Calculated properties

transition-state theory on rev-vdW-DF2//r2SCAN+rVV10 gives the reaction O-[C3H9Si]* + Ta(NtBu)(NMe2)3 → O-Ta(NtBu)(NMe2)2* + [C3H9Si]NMe2 (Ta(NtBu)(NMe2)3 = (tert-butylimido)tris(dimethylamido)tantalum) at a full inhibitor layer of (dimethylamino)trimethylsilane (bound by SiMe3(NMe2) + H* → SiC3H9* + C2H7N; 2.8 per nm²) on amorphous SiO$_2$ with 4.1 OH/nm² (in-plane cell area 1.45 nm², pressure of the gas 10 Pa) (remark: not checked against measurements; from a constrained structure, not a true saddle; one patch of a glass that a learned potential made; the slab has a lower form; with estimated vibrations) a decadic logarithm of the rate coefficient in s⁻¹ for reaction out of the adsorbed state at 250 °C of -14.5.

transition-state theory on rev-vdW-DF2//r2SCAN+rVV10 predicts that the reaction [C6H6N]* + Hf(MeCp)2Me2 → Me* + [C6H6N]Hf(MeCp)2Me* (Hf(MeCp)2Me2 = dimethylbis(methylcyclopentadienyl)hafnium) at a full inhibitor layer of aniline (bound by aniline → C6H6N* + ½ H2; 1.9 per nm²) on bare Ru(0001) slab (in-plane cell area 1.57 nm², pressure of the gas 10 Pa) (remark: not checked against measurements; an unconfirmed saddle; with estimated vibrations) has a decadic logarithm of the rate coefficient in s⁻¹ for reaction out of the adsorbed state at 250 °C of 10.1.

transition-state theory on optB88-vdW//r2SCAN+rVV10 predicts that the reaction [C6H13S]* + Hf(NMe2)4 → NMe2* + [C6H13S]Hf(NMe2)3 (Hf(NMe2)4 = tetrakis(dimethylamido)hafnium) at a full inhibitor layer of hexanethiol (bound by HexSH → C6H13S* + ½ H2; 6.1 per nm²) on bare W(110) (1.48 nm² cell, gas at 10 Pa) (remark: not checked against measurements; from a constrained structure, not a true saddle; with estimated vibrations) has a decadic logarithm of the rate coefficient in s⁻¹ for reaction out of the adsorbed state at 250 °C of -106.2.

transition-state theory on optB88-vdW//r2SCAN+rVV10 gives the reaction O-H* + HfCp(OMe)3 → O-Hf(OMe)3* + CpH (HfCp(OMe)3 = (cyclopentadienyl)trimethoxohafnium) at a full inhibitor layer of (dimethylamino)trimethylsilane (bound by SiMe3(NMe2) + H* → SiC3H9* + C2H7N; 2.5 per nm²) on amorphous HfO2 with 6.7 OH per nm² (1.19 nm² cell, gas at 10 Pa) (remark: not checked against measurements; one patch of a glass that a learned potential made; with estimated vibrations) a decadic logarithm of the rate coefficient in s⁻¹ for reaction out of the adsorbed state at 250 °C of -13.1.

transition-state theory on HSE06-D3(BJ)//r2SCAN+rVV10 gives the reaction N-H* + Ru(EtCp)2 → N-Ru(EtCp)* + EtCpH (Ru(EtCp)2 = bis(ethylcyclopentadienyl)ruthenium) at a full inhibitor layer of 1,2-ethanedithiol (bound by ethanedithiol + NH2* → C2H5S2* + NH3; 3.4 per nm²), less one molecule per cell, on amorphous Si3N4 with 4.3 NH2 and 4.3 NH per nm² (1.16 nm² cell, gas at 10 Pa) (remark: not checked against measurements; a lower path may exist; an unconfirmed saddle; its edge-sharing tetrahedra may be unusually reactive; one patch of a glass that a learned potential made; the reference layer relaxed to a lower form; the slab has a lower form; with estimated vibrations) a decadic logarithm of the rate coefficient in s⁻¹ for reaction out of the adsorbed state at 250 °C of -15.3.

transition-state theory on ωB97M-V//r2SCAN+rVV10 predicts that the reaction O-[C4H12NSi]* + Mo(NtBu)2(NMe2)2 → O-Mo(NtBu)2(NMe2)* + [C4H12NSi]NMe2 (Mo(NtBu)2(NMe2)2 = bis(tert-butylimido)bis(dimethylamido)molybdenum) at a full inhibitor layer of bis(dimethylamino)dimethylsilane (bound by SiMe2(NMe2)2 + H* → SiC4H12N* + C2H7N; 1.8 per nm²), less one molecule per cell, on amorphous Al$_2$O$_3$ with 7.2 OH/nm² (in-plane cell area 1.11 nm², pressure of the gas 10 Pa) (remark: not checked against measurements; an unconfirmed saddle; crowded by its periodic images; one patch of a glass that a learned potential made; other bonds change too; the slab has a lower form; with estimated vibrations) has a decadic logarithm of the rate coefficient in s⁻¹ for reaction out of the adsorbed state at 250 °C of -4.7.

transition-state theory on HSE06-D3(BJ)//r2SCAN+rVV10 gives the reaction Ru(EtCp)(dmpd) → C14H19Ru* + H* (by C-H scission; Ru(EtCp)(dmpd) = (2,4-dimethylpentadienyl)(ethylcyclopentadienyl)ruthenium) on amorphous WO$_3$ with 4.1 × 10¹⁴ OH/cm² (model of W native oxide) (in-plane cell area 1.46 nm², pressure of the gas 10 Pa) (remark: r2SCAN+rVV10 missed its lab check on sticking probabilities; an upper limit; from a constrained structure, not a true saddle; one patch of a glass that a learned potential made; with estimated vibrations) a decadic logarithm of the rate coefficient in s⁻¹ for reaction out of the adsorbed state at 250 °C of -11.6.

transition-state theory on optB88-vdW//r2SCAN+rVV10 predicts that the reaction MoF6 → MoF6* (between the inhibitors) at a full inhibitor layer of butanal (bound by butanal → C4H7O* + ½ H2; 5.9 per nm²), less one molecule per cell, on bare Mo(110) (1.54 nm² cell, gas at 10 Pa) (remark: not checked against measurements; from a constrained structure, not a true saddle; the adsorbed precursor is ionized, so this holds only at about one per cell; the top may be a constrained point on the way into the layer; with estimated vibrations) has a decadic logarithm of the rate coefficient in s⁻¹ for reaction out of the adsorbed state at 400 °C of 7.0.

transition-state theory on optB88-vdW//r2SCAN+rVV10 predicts that the reaction Ru(PhEt)(Et-chd) → Ru(PhEt)* + Et-chd* (Ru(PhEt)(Et-chd) = (1-ethyl-1,4-cyclohexadiene)(ethylbenzene)ruthenium) at a full inhibitor layer of pyridine (bound by pyridine → C5H4N* + ½ H2; 4.7 per nm²), less one molecule per cell, on bare Cu(111) (1.48 nm² cell, gas at 10 Pa) (remark: not checked against measurements; a higher saddle may lie on the way; a spectator ligand has slipped on or left its metal; from a constrained structure, not a true saddle; the inhibitors move aside, over an unknown barrier; with estimated vibrations) has a decadic logarithm of the rate coefficient in s⁻¹ for reaction out of the adsorbed state at 250 °C of -16.7.

transition-state theory on HSE06-D3(BJ)//r2SCAN+rVV10 gives the reaction Mo(PhEt)2 → C16H19Mo* + H* (by C-H scission; Mo(PhEt)2 = bis(ethylbenzene)molybdenum) on wurtzite CoO(0001) with 5.7 bridging OH per nm² (a model of native cobalt oxide) (in-plane cell area 1.40 nm², pressure of the gas 10 Pa) (remark: r2SCAN+rVV10 missed its lab check on sticking probabilities; a lower path may exist; a spin crossing wasn't calculated; a structure isn't fully relaxed; with estimated vibrations) a decadic logarithm of the rate coefficient in s⁻¹ for reaction out of the adsorbed state at 250 °C of -9.1.

transition-state theory on rev-vdW-DF2//r2SCAN+rVV10 predicts that the reaction [C6H6N]* + Ru(EtCp)2 → EtCp* + [C6H6N]Ru(EtCp) (Ru(EtCp)2 = bis(ethylcyclopentadienyl)ruthenium) at a full inhibitor layer of aniline (bound by aniline → C6H6N* + ½ H2; 4.3 per nm²), less one molecule per cell, on clean NiAl(110) (in-plane cell area 0.92 nm², pressure of the gas 10 Pa) (remark: not checked against measurements; a higher saddle may lie on the way; a lower path may exist; crowded by its periodic images; from a constrained structure, not a true saddle; with estimated vibrations) has a decadic logarithm of the rate coefficient in s⁻¹ for reaction out of the adsorbed state at 250 °C of -24.1.

transition-state theory on rev-vdW-DF2//r2SCAN+rVV10 predicts that the reaction Ru(tmm)(CO)3 → Ru(tmm)(CO)2* + CO* (Ru(tmm)(CO)3 = tricarbonyl(trimethylenemethane)ruthenium) at a full inhibitor layer of butylphosphonic acid (bound by BuPO3H2 → PC4H10O3* + ½ H2; 5.4 per nm²), less one molecule per cell, on bare Co(0001) slab (in-plane cell area 1.47 nm², pressure of the gas 10 Pa) (remark: not checked against measurements; from a constrained structure, not a true saddle; the inhibitors move aside, over an unknown barrier; the top may be a constrained point on the way into the layer; with estimated vibrations) has a decadic logarithm of the rate coefficient in s⁻¹ for reaction out of the adsorbed state at 250 °C of -31.3.